Simulation summary

When CdCN3H6Br3 (C2/c) is calculated with HSE, the calculated direct band gap is 4.55 eV and the calculated energy gap including spin-orbit interaction is 4.45 eV.
When NiMgBr4 (R-3m, rhombohedral) is calculated with r2SCAN+U+rVV10, the hole effective density of states (Nv) at room temperature is 2.7e+20 cm^-3, the spacing between the uppermost valence band and the next one of like spin is 0.00 eV and the energy distance to the opposite-spin VBM is 0.24 eV.
When BaIr4S8 (C2/m) is calculated with r²SCAN, the bulk modulus B is 118 GPa.
When In2Au4Ca3 (C2/m, monoclinic) is calculated with r²SCAN, the imaginary part of the interband dielectric function at 0.5 eV is 54, the imaginary part of the interband dielectric function at 0.75 eV is 47, the imaginary part of the interband dielectric function at 1 eV is 37, the imaginary part of the interband dielectric function at 1.25 eV is 20, the imaginary part of the interband dielectric function at 1.5 eV is 15 and the imaginary part of the interband dielectric function at 2 eV is 15.
We ran r²SCAN on VPt2Zn (P4/mmm) and found that its ħω_p (intraband, unscreened) is 4.17 eV, its lowest plasmon energy is 23.38 eV, its α_s (opaque sample) is 39 %, its visible light transmittance of a 10 nm film is 17 % and its avg. Im ε_inter for λ from 800 to 2500 nm is 42.
We ran r2SCAN+rVV10 on the 121Sb Mössbauer spectrum of IrSbS4 (C2/m, monoclinic) and found that its Sb isomer shift relative to InSb is 0.08 mm/s, its quadrupole coupling eQV_zz at the Sb site is 4.80 mm/s, its Sb-site V_zz is -10.9 ×10²¹ V/m² and its Sb quadrupolar asymmetry parameter η_Q is 0.54.
We ran r2SCAN+U shifted to the HSE06 gap on Sr2MnP3O11 (P21/c, monoclinic) and found that its long-wavelength index of refraction is 1.71, its high-frequency relative permittivity is 2.92, its real refractive index (589 nm) is 1.74, its double refraction at long wavelengths is 0.090, its birefringence value (Δn) at λ = 589 nm is 0.114 and its ν_d is 30.
When MnLi3H7 (Cm, monoclinic) is calculated with r²SCAN, the m_e* is 1.80 mₑ.
We ran r2SCAN+rVV10 on HfUBaS6 (P-31c, trigonal) and found that its Ba-site V_zz is -1.17 ×10²¹ V/m², its Ba quadrupolar asymmetry parameter η_Q is 0.00, its magnitude of C_Q(Ba) is 6.67 MHz, its highest NQR transition frequency for Ba is 3.34 MHz, its U-site V_zz is -9.01 ×10²¹ V/m² and its U quadrupolar asymmetry parameter η_Q is 0.00.
We ran r²SCAN on Zn15Ni2La2 (R-3m, rhombohedral) and found that its cell volume per atom is 15.8 Å3/atom.
We ran r2SCAN+rVV10 on the 119Sn Mössbauer spectrum of Sn5BiSe6 (C2/m, monoclinic) and found that its mean isomer shift δ with respect to CaSnO3 or SnO2 is 3.64 mm/s.
We ran r2SCAN+rVV10 shifted to the HSE06 gap on C6H6N4O (P21/c) and found that its long-wavelength index of refraction is 1.82, its high-frequency relative permittivity is 3.31, its real refractive index (589 nm) is 1.94, its double refraction at long wavelengths is 0.514, its birefringence value (Δn) at λ = 589 nm is 0.664 and its ν_d is 6.5.